Computed values

cubic AlRu(501) surface in Pm-3m, unreconstructed, vicinal to Al-ended (100), lowest-energy edge termination in PBEsol at midway chemical potentials, whose least coordinated atom is Al with 6 neighbours, with 0.5 more Al atoms per period than the crystal and its terraces would have
functional: GGA-PBEsol
remark: not checked against measurements
E$_{vac}$ − E$_F$: 3.61 eV

CO$_2$* decomposition to CO* + O* over Mo/N-terminated β-Mo$_2$N(001)
functional: harmonic transition-state theory on r2SCAN+rVV10//rev-vdW-DF2
remark: the same calculation in rev-vdW-DF2 missed its lab check on barriers; the barrier may be too low, as DFT didn't follow the whole path
log10 of the rate constant of the forward reaction in s⁻¹ at 200 °C: 6.3
log10 of the rate constant of the forward reaction in s⁻¹ at 300 °C: 7.5
log10 of the rate constant of the forward reaction in s⁻¹ at 400 °C: 8.3
log10(k$_{rev}$/s⁻¹) at 300 °C, per site at unit coverages: 5.4
log10 of the reactive sticking coefficient at 300 °C: 0.0

S-substituted InP (F-43m, 3.7% S occupancy on the P site, 7.3×10²⁰ cm⁻³), neutral dopants in a periodic supercell, lattice constants fixed at the undoped r2SCAN+rVV10 values, without SOC
functional: LAK on r2SCAN geometries
remark: the same calculation in HSE06 missed its lab check
computed change in E$_g$ with doping (host-like valence edge to host-like conduction edge): -0.099 eV

interstitial H near the interfaces of the ZrO$_2$/SiO$_2$/Si(001) structure, upper (001) Si/SiO$_2$ face, interface 1, 6.5 Å into Si, bonded to 2 Si (charge +1) or 1 Si (charge -1)
functional: HSE
remark: one site in one model; its depth differs with its charge; this method missed its lab check
effective correlation energy U_eff at charge state 0: -0.23 eV

gas-phase bond fission of ZnH(SH) yielding Zn(SH) + H
functional: CCSD(T)//ωB97X-D3(BJ)
remark: not checked against measurements
energy required to break the bond at T = 0 K: 3.37 eV

Si–N bond cleavage by aqueous OH⁻ in the silicon nitride cluster model Si(OH)$_2$F-NHSiH$_3$, explicit solvation by 3 further H2O, 1 mol dm⁻³ etchant, by an associative mechanism
functional: ωB97M-V/C-PCM//B3LYP-D4
remark: this method missed its lab check; ωB97M-V's Si-N barriers are far below those from measured etch rates
ΔG‡(25 °C, largest rise from reactants or any earlier minimum): 42.1 kJ/mol
base-10 logarithm of the per-bond Eyring rate in s⁻¹ at 25 °C and an etchant concentration of 1 mol L⁻¹: 5.4

bare (110) surface of rutile SnO$_2$, reaction Sn* + CF3COOH(g) → Sn(CF3COO)* + H* (on O) at a top Sn atom (originally bonded to 5 O), 1.29 nm² surface cell
functional: HSE06-D3(BJ)//r2SCAN+rVV10
remark: not checked against measurements; sensitive to the slab's thickness
ligand uptake energy (negative = exothermic): -3.02 eV

zincblende GeSi, complex formed by an interstitial H atom and an interstitial H atom, an ordered alloy, charge 0, C2v symmetry, local vibrational mode: the 2nd highest of 4, mainly a rattling of the whole H2 molecule
functional: PBEsol at r2SCAN's lattice
harmonic frequency calculated in the 64-atom host supercell with one k-point: 719 cm-1

cubic Mo in Im-3m, [111] tensile test at a constant confining pressure of 8 GPa, other stresses relaxed, stress and strain measured from the hydrostatically compressed state
functional: r²SCAN
ΔH at tensile strain ε = 15%: 219.1 meV per atom
ΔH at tensile strain ε = 17.5%: 282.2 meV per atom
ΔH at tensile strain ε = 20%: 350.6 meV per atom
ΔH at tensile strain ε = 22.5%: 422.8 meV per atom
ΔH at tensile strain ε = 25%: 496.9 meV per atom
ΔH at tensile strain ε = 27.5%: 568.4 meV per atom

a-GaZnO (Ga:Zn = 1:1), O atom (bonded to 1 Ga and 2 Zn; 2.99 Å from the defect) (the higher in coupling of 2 such) at an O vacancy holding one H (charge -1; as H on metal; the missing O was bonded to 2 Ga and 2 Zn; nearest metals Zn at 1.9 Å, Ga at 2.1 Å, Ga at 2.1 Å, Zn at 2.2 Å and Zn at 3.2 Å)
functional: r²SCAN
remark: such values missed their lab check; a learned potential made the glass; metals trap two of the electrons, and in HSE06 such forms are almost never as stable as charge +1
¹⁷O NMR quadrupolar coupling parameter C_Q: 6.23 MHz
electric-field-gradient (EFG) asymmetry η: 0.15

CH4 adsorbed on Si-terminated HfSi(210) (axes b < c < a)
functional: rev-vdW-DF2
maximum C-H bond length within the adsorbate: 1.11 Å

amorphous SiO2 with 4.1 OH per nm², O atom (in C8H11O2Si; bonded to C and Si) of the adsorbed product of the step O-H* + SiPh(OMe)3 → O-SiPh(OMe)2* + MeOH, coverage 0.69 per nm²
functional: HSE06 ΔSCF on r2SCAN+rVV10 geometries
remark: its lab check passed, but had no case like this; one small patch, and a learned potential made the glass; the surface is metastable, as it has a lower form; the product may have lower forms
O 1s XPS binding energy referred to the vacuum level of the surface before adsorption and calibrated to a single measured peak: 538.13 eV
O 1s chemical shift referenced to the substrate's own O 1s line: -0.04 eV

free-standing (110) slab of tetragonal (P42/nmc) HfO$_2$ with 6 cation layers, 1 oxygen per 26 Å² of each face exchanged for 2 chlorine apiece, indices for lattice parameters 3.6, 3.6 and 5.2 Å
functional: PBEsol on r2SCAN+rVV10 geometries
remark: not checked against measurements; the film left that phase as it relaxed, and what it became depends on the search
area-normalized excess energy ΔE/2A (average of both faces, relative to the crystal and free HCl and H$_2$O at 0 K): 0.660 J/m^2
ΔE vs. bulk m-phase (P21/c) and free HCl and H$_2$O at 0 K: 313.5 meV per cation
magnitude of the vacuum potential step across the slab: 0.00 eV

c-Si, complex formed by an interstitial O atom and an interstitial C atom, charge 0, atom: C with 3 Si at 1.76 to 1.78 Å, part of the defect
functional: r2SCAN ΔSCF
remark: such values missed their lab check; one k-point can split like atoms by about 0.3 eV
C 1s core-level shift with respect to C_Si in the 0 charge state: -2.73 eV
initial-state C 1s binding-energy shift with respect to the C_Si defect with charge 0: -2.84 eV
final-state screening term in ΔE$_B$(C 1s) relative to C_Si(q = 0): 0.11 eV

wurtzite-structure GaN containing 8.33 at.% beryllium and 8.33 at.% titanium relative to total cations, cell and ions relaxed to zero stress, single Ga$_{40}$Be$_4$Ti$_4$N$_{48}$ SQS cell
functional: r2SCAN+rVV10
mean in-plane Born effective charge of N (plane normal to c): -2.67 e
mean Z*$_{33}$ of N (3 ∥ c): -2.84 e

C_Si near the interface of SiO$_2$ with the polar (0001) and (000-1) faces of 4H-SiC, in 4H-SiC, 1.4 Å from C-face SiO$_2$/4H-SiC(000-1) interface 2, site coordinated by 4 C
functional: HSE
remark: one site in one model; includes a wider rearrangement of the stack; this method missed its lab check
ε(+2/0) − E$_{VBM}$, 4H-SiC: 0.53 eV
ε(+2/0) relative to the conduction band minimum of 4H-SiC, measured downward: 2.60 eV
(+2/0) charge transition level above the a-SiO$_2$ VBM: 2.90 eV
trap level (+2/0) below E$_C$ of a-SiO$_2$: 4.57 eV

SiCl$_2$(OH) + Cl⁺ dissociation channel of isolated SiCl$_3$(OH)⁺
functional: ωB97M-V//ωB97X-D3(BJ)
remark: not checked against measurements
dissociation energy (T = 0 K): 6.67 eV

Ca-substituted polar orthorhombic HfO$_2$ with Ca on 3.12% of cation sites, having compensating vacancies on 1.56% and uncompensated vacancies on 1.56% of its O sites, cell and ions relaxed to zero stress, single Hf$_{31}$CaO$_{62}$ SQS cell
functional: r2SCAN+rVV10
average Bader charge of Ca: 1.58 e
average Bader charge of Hf: 2.69 e
average Bader charge of O: -1.37 e

reactant complex of the gas-phase ligand exchange Cu(acac)2 + Zn(C2H5)2 → Cu(C2H5)(acac) + Zn(C2H5)(acac), doublet; acac: acetylacetonate
functional: ωB97X-D3(BJ)
distance between the Zn and O atoms that become bonded in the reaction: 2.35 Å
Mayer bond order of the Zn–O bond formed in the reaction: 0.07

tetragonal Al$_3$V in I4/mmm, Al self-interstitial, D0_22 structure
functional: RPBE
remark: the same calculation in r2SCAN missed its lab check on diffusion in compounds
E$_m$ in the basal plane: 0.76 eV
basal-plane diffusion activation energy Q, E$_f$ + E$_m$, stoichiometric composition at 300 °C: 5.45 eV

amorphous InGaZnO4 of low density (5.53 g/cm³), O atom (bonded to 3 In and 1 Zn; 3.28 Å from the defect) at an O vacancy (charge +2; the missing O was bonded to 2 Ga and 3 Zn; nearest metals Zn at 2.1 Å, Ga at 2.2 Å, Zn at 2.4 Å, Zn at 2.4 Å and Ga at 2.8 Å)
functional: r²SCAN
remark: such values missed their lab check; a learned potential made the glass; includes a lasting rearrangement of the glass
¹⁷O NMR quadrupolar coupling parameter C_Q: 1.57 MHz
electric-field-gradient (EFG) asymmetry η: 0.53

amorphous In-Ga oxide (In:Ga = 1:2), O atom (bonded to 1 In and 2 Ga; 3.34 Å from the defect) at an O vacancy (charge 0; the missing O was bonded to 2 In and 2 Ga; nearest metals Ga at 1.8 Å, In at 1.8 Å, Ga at 2.2 Å, In at 2.8 Å and Ga at 3.5 Å)
functional: LAK on r2SCAN geometries
remark: such values missed their lab check; a learned potential made the glass; includes a lasting rearrangement of the glass
¹⁷O NMR quadrupolar coupling parameter C_Q: 4.52 MHz

gas-phase dissociative ionization e⁻ + InH3(PMe3) → InH2(PMe3) + H⁺ + 2 e⁻
functional: PBE0-D3(BJ)//ωB97X-D3(BJ)
remark: not checked against measurements
reaction threshold energy from thermochemistry at 0 K: 16.63 eV

N_O + H near the interface of amorphous HfO$_2$ on amorphous InGa$_3$Zn$_2$O$_8$, 6.4 angstroms inside the InGa$_3$Zn$_2$O$_8$ (amorphous) from interface 1
functional: HISS
remark: one site in one model; the passivant doesn't stay bonded at the defect; its depth differs with its charge; not checked against measurements
E$_b$(H) at constant q = +1 (vs. free H atom, E$_b$ > 0 means bound): 4.31 eV

gas-phase bond fission of AuBr$_2$ yielding AuBr + Br
functional: r2SCAN-D4//ωB97X-D3(BJ)
remark: not checked against measurements
energy required to break the bond at T = 0 K: 2.69 eV

unsupported (001) nanosheet comprising 6 cationic layers of m-ZrO$_2$ (P21/c), 4 H$_2$O(ads) per side per cell, cell area 27 Å²
functional: one-shot HSE06 on r2SCAN+rVV10 orbitals and geometries
remark: not checked against measurements; some molecules are loosely bound and turn easily; sensitive to the arrangement of H
IE shift vs. bare film (from bulk E$_v$, avg. of both faces): -0.79 eV

hydrogen interstitial (H_i) in amorphous Ga-Zn oxide with Ga:Zn = 2:1, per-site values, averaged
functional: HSE
remark: a learned potential made the glass; not checked against measurements; the RPA puts such levels lower in energy
(-1/+1) charge transition level below the CBM: -0.17 eV
E$_C$ − ε(+1/-1) after any downhill hop in each charge state: -0.19 eV
(+1/-1) CTL below the CBM (hydridic H only at charge -1): -0.28 eV

bare tetragonal W2N(001), of the β-Mo2N type, reaction MoO2Cl2 → MoO2Cl* + Cl*, 1.46 nm² cell
functional: optB88-vdW//r2SCAN+rVV10
remark: r2SCAN+rVV10 missed its lab check on barriers; a lower path may exist; its electronic state is in doubt; the slab has a lower form
transition-state energy relative to the adsorbed state: 0.44 eV
transition-state level, with the zero of energy at the separated reactants: -5.59 eV

tetragonal N$_2$TaTi in I4$_1$/amd, substitutional Ni impurity at the Ta site, atomically ordered alloy
functional: PBEsol on r2SCAN geometries
remark: not checked against measurements
heat of solution of nickel (references: bulk Ni and bulk Ta): 2.48 eV

HF-mediated Si–Ge bond scission in the SiGe model cluster SiH$_2$(OH)-Ge(SiH$_3$)$_3$ in water, 3 added explicit waters, c(etchant) = 1 mol/L, associative path instead of the lowest path located
functional: PBE0-D3(BJ)/SMD//B3LYP-D4
remark: this method missed its lab check; the vibrations don't confirm a saddle; ωB97M-V's barriers for Ge and SiGe are far above those from measured etch rates
ΔG‡(25 °C, largest rise from reactants or any earlier minimum): 57.5 kJ/mol

asymmetric Σ3 [1-10] tilt grain boundary with (11-1)/(-1-15) boundary planes in fcc Au
functional: PBEsol + spin-orbit coupling + Landauer transport
remark: the same calculation in r2SCAN missed its lab check; a lower structure may exist
resistance-area product: 0.273 fΩ m²
mean electron reflection probability for incidence from the (11-1) grain: 17.2 %
mean electron reflection probability for incidence from the (-1-15) grain: 20.8 %
specific Landauer conductance (per unit area): 0.6949 ×10¹⁵ S/m²

anatase cell of 8 TiO$_2$ units with 1 of its titanium atoms replaced by zirconium, (001) film at -2% biaxial strain, space group P1, the ideal anatase cell's axes a ≤ b, single domain at 0 K and fixed strain
functional: r2SCAN+rVV10 with PBEsol's Born charges and ε∞
remark: this method missed its lab check; r2SCAN+rVV10 missed a lab check of how strain shifts anatase's soft mode
induced polarization along the film normal at E = 1 MV/cm (softer bias polarity): 2.20 μC cm⁻²
dielectric energy storage density under 1 MV/cm perpendicular to the film for the softer field sign: 1.10 J/cm³